crystal; symmetry; system; theory; remark; result
Bi2 C1 Ca3 Ti1; P-6m2; -; DFT-PBEsol; -; electronic density of states near the Fermi level (within about 0.4 eV) 0.711 states/eV per atom
S1 Se1 Zr1; P-6m2; -; PBE+D3(BJ); -; electronic density of states near the Fermi level (within about 0.4 eV) 0.288 states/eV per atom
Fe1 Mn1 Ni6; Fm-3m; point defect Pd_Ni, 1 in 24; DFT-PBEsol; -; "electronic density of states near the Fermi level (within about 0.4 eV) 0.856 states/eV per atom; spin polarisation near the Fermi level -23.54 %; cell spin magnetic moment 39.22 Bohr magnetons; maximum local spin moment 3.120 Bohr magnetons"
Ta3CN2; Pmm2; neutral C-on-N antisite (site 3 of 3), 24-atom cell; DFT-r2SCAN; -; electronic density of states near the Fermi level (within about 0.4 eV) 0.254 states/eV per atom
Si4GeC3; P-43m; neutral Si-on-Ge antisite, 32-atom cell; DFT (LDA); doubtful; electronic density of states near the Fermi level (within about 0.4 eV) 0.101 states/eV per atom
B4 Sc1 V1; Pmmm; -; DFT-PBE; -; electronic density of states near the Fermi level (within about 0.4 eV) 0.239 states/eV per atom
Nb1 S8 W3; Pmm2; point defect Li_i[0], 24-atom cell; DFT (LDA); -; electronic density of states near the Fermi level (within about 0.4 eV) 0.133 states/eV per atom
Co1 Ni1 Si2 Ta2; R3m; point defect Co_Ni[0], 24-atom cell; DFT-PBEsol; doubtful; electronic density of states near the Fermi level (within about 0.4 eV) 0.408 states/eV per atom
Ag4 Cs1 Se3; P4/mmm; -; DFT (LDA); -; electronic density of states near the Fermi level (within about 0.4 eV) 0.380 states/eV per atom
Be2 Nb1 Si2 Y1; P-3m1; point defect Be_Si[0], 24-atom cell; RPBE; -; electronic density of states near the Fermi level (within about 0.4 eV) 0.291 states/eV per atom
ordered Hf0.5Ti0.5Te2; P-3m1; -; optB86b-vdW; -; electronic density of states near the Fermi level (within about 0.4 eV) 0.399 states/eV per atom
Ga4 Li2 Pt1 Rh1; R-3m; under +2% of biaxial strain in the (0001) plane ({111} on the underlying cubic axes); DFT-r2SCAN; -; electronic density of states near the Fermi level (within about 0.4 eV) 0.318 states/eV per atom
BaFe2Al9; P6/mmm; neutral Fe vacancy, 24-atom cell; DFT-PBEsol; -; electronic density of states near the Fermi level (within about 0.4 eV) 0.427 states/eV per atom
Mo1 Si6 W2; Fmmm; -; BLYP; -; electronic density of states near the Fermi level (within about 0.4 eV) 0.135 states/eV per atom
lithium-intercalated graphite (LiC6); -; under -3% of biaxial strain in the (0001) plane; GFN1-xTB (tight binding); -; electronic density of states near the Fermi level (within about 0.4 eV) 0.190 states/eV per atom
Al3 In1 N3 P1; Cm; point defect Va_N[0] (site 2 of 3), 24-atom cell; PBE+D3; -; electronic density of states near the Fermi level (within about 0.4 eV) 0.143 states/eV per atom
ordered TiS0.5Se1.5; P3m1; point defect As_Se (site 2 of 3), 1 in 12; DFT (LDA); -; electronic density of states near the Fermi level (within about 0.4 eV) 0.352 states/eV per atom
Ag1 Cu1 In4; I422; -; DFT-PBEsol; doubtful; electronic density of states near the Fermi level (within about 0.4 eV) 0.377 states/eV per atom
Hf1 Se4 Ta1; P-3m1; point defect As_Se (next to 3 Hf), 1 in 16; r2SCAN+rVV10; -; electronic density of states near the Fermi level (within about 0.4 eV) 0.346 states/eV per atom
W2As3; C2/m; -; DFT-r2SCAN; -; electronic density of states near the Fermi level (within about 0.4 eV) 0.361 states/eV per atom
MnP-type cobalt arsenide; -; -; DFT-PBE; -; "electronic density of states near the Fermi level (within about 0.4 eV) 0.574 states/eV per atom; spin polarisation near the Fermi level 9.09 %; maximum local spin moment 0.269 Bohr magnetons"
Hf3 Ni2 Si3; Cmcm; point defect Ge_Si (next to 2 Ni), 16.7% Ge; DFT-PBE; -; electronic density of states near the Fermi level (within about 0.4 eV) 0.471 states/eV per atom
Ag2 Al1 Cu2; R3m; point defect Si_Al, 14.3% Si; revPBE; -; electronic density of states near the Fermi level (within about 0.4 eV) 0.292 states/eV per atom
C2 Si1 W1; P6_3mc; -; DFT-PBE; -; electronic density of states near the Fermi level (within about 0.4 eV) 0.445 states/eV per atom